compound  case  method  remark  mean bond length d_Li–Si from the defect Li to its 3 nearest Si atoms (64-atom host supercell, 1×1×1 k-mesh) [angstrom]  net spin magnetic moment [μ_B]
Si-I  pair made of interstitial Li and Au on a lattice site (Liᵢ–Au_Si), trigonal C_3v center, charge q = 0  r2SCAN meta-GGA  the ground state's spin is unsure  2.458  2